Compound & Space group & Theory & Result \\
\hline
NiCuAu$_2$ & Cmmm & DFT-r2SCAN & electrons per atom (filled shells, Ni 3d) 8.9; band centre from the Fermi level (filled shells, Ni 3d) -1.12 eV; electrons per atom (filled shells, Cu 3d) 9.8; band centre from the Fermi level (filled shells, Cu 3d) -2.46 eV; electrons per atom (filled shells, Au 5d) 9.7; band centre from the Fermi level (filled shells, Au 5d) -4.77 eV \\
LaMg$_2$GaSi & I4mm & DFT-r2SCAN & electrons per atom (filled shells, La 5d) 2.3; band centre from the Fermi level (filled shells, La 5d) -2.12 eV; electrons per atom (filled shells, La 4f) 0.1; band centre from the Fermi level (filled shells, La 4f) -1.57 eV; electrons per atom (filled shells, Ga 4s) 1.3; band centre from the Fermi level (filled shells, Ga 4s) -6.66 eV \\
PbGeTe$_2$ & R$\bar{3}$m & r2SCAN+rVV10 & electrons per atom (filled shells, Pb 6s) 1.9; band centre from the valence band top (filled shells, Pb 6s) -7.90 eV; electrons per atom (filled shells, Pb 6p) 1.9; electrons per atom (filled shells, Ge 4s) 1.9; band centre from the valence band top (filled shells, Ge 4s) -7.23 eV; electrons per atom (filled shells, Ge 4p) 2.1 \\
La$_4$RuZn & C2/c & DFT-r2SCAN & electrons per atom (filled shells, La 5d) 2.3; band centre from the Fermi level (filled shells, La 5d) -1.44 eV; electrons per atom (filled shells, La 4f) 0.2; band centre from the Fermi level (filled shells, La 4f) -1.55 eV; electrons per atom (filled shells, Ru 4d) 7.3; band centre from the Fermi level (filled shells, Ru 4d) -2.36 eV \\
LaCu2Ga2 & I4/mmm & DFT-r2SCAN & electrons per atom (filled shells, La 5d) 2.2; band centre from the Fermi level (filled shells, La 5d) -2.23 eV; electrons per atom (filled shells, La 4f) 0.2; band centre from the Fermi level (filled shells, La 4f) -1.66 eV; electrons per atom (filled shells, Cu 3d) 9.7; band centre from the Fermi level (filled shells, Cu 3d) -3.23 eV \\
CsBa$_2$SnS$_4$ & Cmcm & r2SCAN+rVV10 & electrons per atom (filled shells, Cs 5p) 6.0; band centre from the Fermi level (filled shells, Cs 5p) -9.13 eV; electrons per atom (filled shells, Ba 5p) 6.0; band centre from the Fermi level (filled shells, Ba 5p) -13.29 eV; electrons per atom (filled shells, Sn 5s) 1.4; band centre from the Fermi level (filled shells, Sn 5s) -7.81 eV \\
BaSrYWO$_6$ & P2 & r2SCAN+U & electrons per atom (filled shells, Ba 5p) 5.9; band centre from the valence band top (filled shells, Ba 5p) -12.89 eV; electrons per atom (filled shells, Y 4d) 1.3; band centre from the valence band top (filled shells, Y 4d) -4.64 eV; electrons per atom (filled shells, W 5d) 3.2; band centre from the valence band top (filled shells, W 5d) -5.35 eV \\
Ba$_2$IrAgC & P4/mmm & DFT-r2SCAN & electrons per atom (filled shells, Ba 5p) 6.0; band centre from the Fermi level (filled shells, Ba 5p) -13.77 eV; electrons per atom (filled shells, Ir 5d) 8.0; band centre from the Fermi level (filled shells, Ir 5d) -2.43 eV; electrons per atom (filled shells, Ag 4d) 9.9; band centre from the Fermi level (filled shells, Ag 4d) -4.86 eV \\